Calculated properties

Formula & Space group & System & Functional & Remark & Result \\
\hline
PtNi intermetallic & P2_13 & - & r2SCAN & doubtful: the cell is unstable against strain in DFT & modulus of rigidity (Hill average) 14.90 GPa; VRH-averaged elastic modulus E 43.63 GPa; elastic stiffness c11 217.4 GPa; elastic stiffness c12 193.1 GPa; elastic stiffness c44 17.08 GPa; Poisson's ratio from the Hill-averaged bulk and shear moduli 0.464 \\
SnSi6C3 & R3m & - & LDA & - & DOS within ~0.2 eV of E_F 0.190 states/eV per atom \\
HfFeRhIn intermetallic & F-43m & - & AM05 & - & mean atomic volume 16 Å³/atom \\
MoPt2Se6 (molybdenum platinum selenide) & C2/m & - & r2SCAN+rVV10 & - & lattice parameter a 19.40 angstrom; cell parameter along the b axis 3.672 angstrom; lattice parameter c 5.467 angstrom; crystal density 8.185 g/cm^3; mean NN distance 2.526 angstrom; angle between the a and c axes of the conventional cell 90.16 deg \\
MnFe3B4 & Pmm2 & - & PBEsol & - & ΔE_f -0.5 eV/atom \\
Mg3N2 & P-3m1 & - & r2SCAN & - & median energy of optical excitations 7.241 eV \\
BaNiPdP4 (barium nickel palladium phosphide) & I-4m2 & -1% uniaxial strain along [100] & PBEsol+DMFT & - & largest screened d-shell local moment in the paramagnetic phase 0.063 Bohr magnetons; max. instantaneous d moment 0.978 Bohr magnetons; ratio of the quasiparticle effective mass to the band mass 1.108 \\
Pb3Hg5S7Se & P3m1 & - & PET-OMat-S (machine-learned potential) & without LO-TO splitting & highest-frequency Γ mode without LO–TO splitting 249 cm-1 \\